Simulation summary

- Rb2CuVI6 in C2, No. 5: r²SCAN+U+rVV10 heat of formation -0.92 eV per atom
- PdPt3Sb2 in C2/m, No. 12: r²SCAN heat of formation -0.28 eV per atom
- NbZn15 in P-6m2, No. 187: r²SCAN heat of formation 0.00 eV per atom
- AgBiPdSe3 in P2_12_12_1, No. 19: r²SCAN+rVV10 heat of formation -0.32 eV per atom
- Li4SrBr6 in Cmcm, No. 63: r²SCAN heat of formation -1.91 eV per atom
- NaPbScCl6 in P-31c: r²SCAN+rVV10 heat of formation -2.06 eV per atom
- Zr2PdPt in Pmn2_1, No. 31: r²SCAN heat of formation -0.94 eV per atom
- Ba7Pd2Ag2 in Imm2, No. 44: r²SCAN heat of formation -0.28 eV per atom
- ordered W0.75Mo0.25 in Cmmm, No. 65: r²SCAN heat of formation 0.00 eV per atom
- BaNiFeF7 in Cc, No. 9: r²SCAN+U heat of formation -3.03 eV per atom
- Fe4Co8Ga3Si in R-3m, No. 166: r²SCAN heat of formation -0.30 eV per atom
- InOBr in Pmmn: r²SCAN+rVV10 heat of formation -1.51 eV per atom
- TlPuGeO5 in P-1, No. 2: r²SCAN heat of formation -2.14 eV per atom
- YCr2O6 in P-31m, No. 162: r²SCAN+U heat of formation -2.46 eV per atom
- KCu2Mg2V3O12 in C2/c: r²SCAN+U heat of formation -2.24 eV per atom
- Sc4NIBr4 in C2/m: r²SCAN+rVV10 heat of formation -1.70 eV per atom
- SrAgTeI in R-3m, No. 166: r²SCAN+rVV10 heat of formation -1.25 eV per atom
- BaMgSnTe3 in P2_1/m, No. 11: r²SCAN+rVV10 heat of formation -1.08 eV per atom
- Ca3Ag3P in Cmcm, No. 63: r²SCAN heat of formation -0.61 eV per atom
- MgHf4Te8 in R-3m, No. 166: r²SCAN+rVV10 heat of formation -0.93 eV per atom
- Ca2Ag5Zn12 in R-3m, No. 166: r²SCAN heat of formation -0.17 eV per atom
- KAgZnSe2 in Cmme, No. 67: r²SCAN+rVV10 heat of formation -0.79 eV per atom
- La2Ir3CuGe4 in P-4m2, No. 115: r²SCAN heat of formation -0.76 eV per atom
- C11H11BF2O3S in P-1, No. 2: r²SCAN+rVV10 heat of formation -0.55 eV per atom